DFT results

PBE predicts that Ag4CaCdN2I2 (space group I4/mmm) (remark: doubtful: the cell and its end members may not have kept one structure) has an excess enthalpy over a mechanical mixture of P4/mmm Ag₂CaNI and P4/mmm Ag₂CdNI of -21.52 meV per atom.